Computed values

According to MACE-MPA-0 (machine-learned potential), TiAs (space group P6̄m2) (-3% equibiaxial strain in (0001), other strain components zero) has a lowest optical phonon frequency at Γ (imaginary shown as negative) of 246.9 cm^-1.
At the r²SCAN level, CrFe₂Ni (space group P4/mmm) (at 2.5 GPa) (remark: doubtful) shows a lowest optical phonon frequency at Γ (imaginary shown as negative) of 195.8 cm^-1.
According to rVV10, I₂Br (space group C2) (uniaxial strain ∥ [010]: +1%) has a lowest optical phonon frequency at Γ (imaginary shown as negative) of 26.37 cm^-1.
At the SOGGA level, Al₂TeSe₄ (space group I4/m) (uniaxial strain ∥ [110]: -2%) shows a lowest optical phonon frequency at Γ (imaginary shown as negative) of 93.32 cm^-1, a mean clamped-ion dielectric constant of 10.55 and a direction-averaged n(0) of 3.248.
At the PBEsol level, ordered Ba₀.₇₅Ca₀.₂₅Te (space group Cmmm) (+2% equibiaxial strain in (001), other strain components zero) shows a lowest optical phonon frequency at Γ (imaginary shown as negative) of 42.37 cm^-1, a mean clamped-ion dielectric constant of 6.298 and a direction-averaged n(0) of 2.510.
According to PBEsol, LaZrNi₂Ge₂ (space group P3̄m1) has a lowest optical phonon frequency at Γ (imaginary shown as negative) of 52.89 cm^-1.
According to PBEsol, Al2Se2Te (space group I41md) (-3% uniaxial strain along [100]) has a lowest optical phonon frequency at Γ (imaginary shown as negative) of 45.72 cm^-1, a mean clamped-ion dielectric constant of 6.410 and a direction-averaged n(0) of 2.532.
At the PBEsol level, HfNbO₄ (space group I4̄m2) shows a lowest optical phonon frequency at Γ (imaginary shown as negative) of 123.8 cm^-1.
At the HSE06 level, ordered Sc₀.₂In₀.₆Ga₀.₂N (space group R3m) shows a lowest optical phonon frequency at Γ (imaginary shown as negative) of 53.89 cm^-1.
At the PBEsol level, FrKCl₂ (space group R3̄m) shows a lowest optical phonon frequency at Γ (imaginary shown as negative) of 60.44 cm^-1, a mean clamped-ion dielectric constant of 2.551, a direction-averaged n(0) of 1.597 and a linear birefringence (e-ray index minus o-ray index) of 0.006.
At the SevenNet-0 (machine-learned potential) level, MoN (space group P6₃/mmc) (+2.4% equibiaxial strain in (112̄0)) shows a lowest optical phonon frequency at Γ (imaginary shown as negative) of 71.21 cm^-1.
According to r²SCAN, AcCuSeO₆ (space group P312) (lattice parameters set to AcCuTeO₆ values) has a lowest optical phonon frequency at Γ (imaginary shown as negative) of 90.25 cm^-1.
According to PBEsol, CsKOsO₄ (space group I4̄) (lattice parameters set to CsRbOsO₄ values) has a lowest optical phonon frequency at Γ (imaginary shown as negative) of 52.17 cm^-1, a mean clamped-ion dielectric constant of 2.456 and a direction-averaged n(0) of 1.567.
According to r²SCAN, Ga₂O₃ (space group R3̄) (at 6 GPa) has a lowest optical phonon frequency at Γ (imaginary shown as negative) of 139.4 cm^-1, a mean clamped-ion dielectric constant of 3.811, a direction-averaged n(0) of 1.952 and a linear birefringence (e-ray index minus o-ray index) of -0.088. As measured, Ga2O3 (C2/m) at ambient pressure has an electronic permittivity of 3.7 (from n squared) and a refractive index of 1.93.
According to PBEsol, cadmoselite (CdSe) (at 4 GPa) has a lowest optical phonon frequency at Γ (imaginary shown as negative) of 22.61 cm^-1.
According to PET-MAD-S 1.6 (machine-learned potential), In₃B₄P₄As₃ (space group R3m) has a lowest optical phonon frequency at Γ (imaginary shown as negative) of -30.99 cm^-1.
According to HSE06, B2 RhAl (uniaxial strain ∥ [110]: +2%) has a lowest optical phonon frequency at Γ (imaginary shown as negative) of 258.4 cm^-1.
At the r²SCAN level, Cd4SeTe3 (space group Pmm2) shows a lowest optical phonon frequency at Γ (imaginary shown as negative) of 33.60 cm^-1, an orientation-averaged phonon thermal conductivity at 300 K of 4.394 W m⁻¹ K⁻¹ and a κl,avg (300 K, no isotope scattering) of 4.443 W m⁻¹ K⁻¹.
At the r²SCAN level, CaHOBr (space group P6₃mc) shows a lowest optical phonon frequency at Γ (imaginary shown as negative) of 53.21 cm^-1.
At the PBEsol level, ordered ScSe₀.₅S₀.₅ (space group P6₃/mmc) shows a lowest optical phonon frequency at Γ (imaginary shown as negative) of 106.2 cm^-1, a basal-plane ρe-ph at 300 K of 27.52 micro-ohm cm, a phonon resistivity ρph parallel to c at T = 300 K of 65.81 micro-ohm cm, an electron-phonon coupling constant λ of 0.229 and an electron mean free path λ (300 K) of 10.01 nm.
According to HSE06, Ta2W2Mo (space group C2/m) has a lowest optical phonon frequency at Γ (imaginary shown as negative) of 120.7 cm^-1.
According to MACE-MPA-0 (machine-learned potential), Mg2GeTe4 (space group I-42m) has a lowest optical phonon frequency at Γ (imaginary shown as negative) of 48.65 cm^-1.
According to SevenNet-0+D3(BJ) (machine-learned potential), PNO2F6 (space group C2/m) has a lowest optical phonon frequency at Γ (imaginary shown as negative) of 15.71 cm^-1.
At the r²SCAN level, InSnSb (space group F4̄3m) shows a lowest optical phonon frequency at Γ (imaginary shown as negative) of 57.76 cm^-1.